Calculated properties

Crystal  Functional  Si-Cl distance in the transition state (breaking bond) [Å]  Magnitude of the transition state's imaginary frequency (rigid slab) [cm-1]  Net Bader charge on the adsorbate in the transition state [e]  Zero-point correction to the forward barrier [eV]
splitting of adsorbed SiCl3CH3 into adsorbed SiCl2CH3 and one chlorine adatom on the silicon-terminated (10-11) plane of hexagonal MoSi2  rev-vdW-DF2  2.28  121  -0.28  -0.01
cleavage of chlorine from surface-bound SiClCH3, with SiCH3 and Cl both staying adsorbed, on TaSi2(10-12) terminated by silicon  rev-vdW-DF2  2.58  127  -0.40  -0.03